clean (-111)-oriented monoclinic HfO$_2$ surface, In atom (bonded to 3 C, and to O of the surface) of intact adsorbed InMe3, coverage 0.76 per nm² | r²SCAN+rVV10 | shortest bond length In-C: 2.16 Å | longest bond length In-C: 2.31 Å | bond length In-O (to the surface): 2.16 Å | height above the adsorbate-free surface's top heavy atom: 2.0 Å